First-principles data

hexagonal gallium nitride, Li-As pair (Li_Ga–As_N), charge -1, spin 1/2, about C3v symmetry, nucleus: Ga with 4 N at 1.96 to 1.97 Å, 3.49 Å from the atom with the most spin
functional: r2SCAN on HSE06 geometries
nuclear quadrupole coupling constant (NQCC) of gallium-69: 5.54 MHz
Voronoi spin population of the atom: 0.002 electrons